Computed values

germanium (100) surface, initially bare with p(2×2) buckled dimers, with 3.1 × 10¹⁴ I atoms/cm² adsorbed, 1.28 nm² cell by RPBE//r²SCAN+rVV10 (remark: r2SCAN+rVV10 missed its lab check on level shifts) → E_vac(modified) − E_vac(unmodified), each relative to the potential deep in the slab 0.56 eV